Simulation summary

According to DFT-PBEsol, Ir4ZnSn7 (space group Amm2) (middle pair) (remark: doubtful) has an E(pair) − E(isolated defects) of 0.099 eV.
According to SOGGA, Cs3Y3Zn3BiSe8 (space group P1) (close pair) (remark: doubtful: it includes the strain energy of another functional's geometry) has an E(pair) − E(isolated defects) of -1.117 eV.
According to r2SCAN+SOC, a 2D slab of Ta3Mo3S5NSe6 (middle pair) (remark: doubtful: it includes the strain energy of another functional's geometry) has an E(pair) − E(isolated defects) of -0.521 eV.
At the PET-OMat-S (machine-learned potential) level, Ga2Al5SiP2Sb6 (space group Cm) (close pair) shows an E(pair) − E(isolated defects) of 0.213 eV.
At the SG4 level, Mo2Al2B7C (space group Fmm2) (close pair) (remark: doubtful: it includes the strain energy of another functional's geometry) shows an E(pair) − E(isolated defects) of 0.566 eV.
At the DFT-PBEsol level, Zr8Zn7Cu (space group I4/mmm) (close pair) (remark: doubtful) shows an E(pair) − E(isolated defects) of 0.005 eV.
According to DFT (r2SCAN), Si15Cl (space group Cm) (far pair) (remark: doubtful: it includes the strain energy of another functional's geometry) has an E(pair) − E(isolated defects) of -1.730 eV.
At the PET-OMat-S (machine-learned potential) level, As14Au2Te19 (space group P1) (close pair) (remark: doubtful: it includes the strain energy of another functional's geometry) shows an E(pair) − E(isolated defects) of -0.777 eV.
According to DFT-PBEsol, Fe25Ir2 (space group Immm) (close pair) (remark: doubtful: the cells may be in different spin or electronic states, so their differences needn't come from the stated change) has an E(pair) − E(isolated defects) of -0.058 eV.
According to r2SCAN+D3(BJ)-ATM, Sr6Y3CdAg5 (space group Pmc2_1) (middle pair) (remark: doubtful: it includes the strain energy of another functional's geometry) has an E(pair) − E(isolated defects) of -0.044 eV.
According to r2SCAN+SOC, PdPt11Te6 (space group P1) (close pair) (remark: doubtful: it includes the strain energy of another functional's geometry) has an E(pair) − E(isolated defects) of 0.219 eV.
According to DFT (LDA), Ag4Cu4PO5 (space group P2/c) (middle pair) (remark: doubtful: it includes the strain energy of another functional's geometry) has an E(pair) − E(isolated defects) of 0.912 eV.
According to DFT-PBEsol, Mg3Cd3Hg9P2Te13 (space group P1) (far pair) (remark: doubtful) has an E(pair) − E(isolated defects) of -0.315 eV.
At the DFT (r2SCAN) level, In5Al2SiSb6 (space group P1) (middle pair) (remark: doubtful: the reference from which the result counts may be unsound) shows an E(pair) − E(isolated defects) of 0.170 eV.
At the MS0 level, Nb7ReRh8 (space group C2/m) (far pair) (remark: doubtful: it includes the strain energy of another functional's geometry) shows an E(pair) − E(isolated defects) of 0.249 eV.
According to HSE06+D3(BJ), TiSn3SAsSe6 (space group Cm) (close pair) (remark: doubtful: it includes the strain energy of another functional's geometry) has an E(pair) − E(isolated defects) of -0.701 eV.
At the DFT (LDA) level, Y3Ta6ON11 (space group Amm2) (close pair) (remark: doubtful: it includes the strain energy of another functional's geometry) shows an E(pair) − E(isolated defects) of 0.030 eV.
At the DFT (r2SCAN) level, Rh6Bi3Te8Se (space group P1) (far pair) shows an E(pair) − E(isolated defects) of -0.015 eV.
At the r2SCAN+D3(BJ)+SOC level, Zn25Cd2 (space group Cm) (far pair) (remark: doubtful: it includes the strain energy of another functional's geometry) shows an E(pair) − E(isolated defects) of -0.012 eV.
According to GFN1-xTB (tight binding), Ge23Se (space group P1) (middle pair) (remark: doubtful: the cells may differ in a second way, such as a distortion that only some of them made, so their differences needn't come from the stated change) has an E(pair) − E(isolated defects) of -1.172 eV.
At the r2SCAN-L level, SrMo8C9 (space group R3m) (close pair) (remark: doubtful: it includes the strain energy of another functional's geometry) shows an E(pair) − E(isolated defects) of -3.299 eV.
According to r2SCAN+rVV10, Se18S8I (space group P1) (close pair) (remark: doubtful: it includes the strain energy of another functional's geometry) has an E(pair) − E(isolated defects) of -1.028 eV.
At the mBEEF level, K4Y2Sb2Se7I (space group Cm) (close pair) (remark: doubtful: it includes the strain energy of another functional's geometry) shows an E(pair) − E(isolated defects) of -0.458 eV.
According to CHGNet 0.3.0 (machine-learned potential), Fe2Co19Pd9 (space group P-62m) (middle pair) has an E(pair) − E(isolated defects) of 0.004 eV.